First-principles data

Q: What does DFT-PBEsol give for perovskite SrSnO3 ((110) film at +2% biaxial strain, space group Pnma) (remark: not checked against measurements)?
A: The min. optical phonon freq. at Γ (20 atoms/cell, no NAC) is 97 1/cm and the highest Γ-point optical phonon frequency (20-atom cell, without LO-TO splitting) is 684 1/cm.

Q: What does r2SCAN+rVV10 give for the reaction [C4H8O]H* + Hf(NMe2)4 → [C4H8O]Hf(NMe2)3* + HNMe2 (Hf(NMe2)4 = tetrakis(dimethylamido)hafnium) at a full inhibitor layer of butanal (bound by butanal + H* → C4H9O*; 3.0 per nm²) on hydroxylated m-ZrO2(-111) surface (4.5 bridging OH/nm²) (1.33 nm² supercell) (remark: not checked against measurements)?
A: The energy of the adsorbed products relative to the separated reactants is -1.18 eV and the reaction energy to the fully separated products, referenced to the separated reactants is -0.44 eV.